An O atom (neighbours Ga at 1.81 Å (which has 3 O), Zn at 1.95 Å (4 O), In at 2.08 Å (6 O); 3.07 Å from the defect) at an O vacancy holding one H (charge 0; as H on metal; the missing O was bonded to 2 Ga and 1 Zn; nearest metals Ga at 1.7 Å, Ga at 1.8 Å, Zn at 2.0 Å, Zn at 3.8 Å and In at 3.8 Å) in amorphous InGaZnO4 was studied in r2SCAN (remark: a learned potential made the glass; it may ionize in a larger cell; this form is never the stable one in HSE06), where its integrated s spin density within the atom's PAW sphere equals 0.003 electrons and its l = 1 projected spin population in the atom's PAW augmentation sphere equals 0.038 electrons.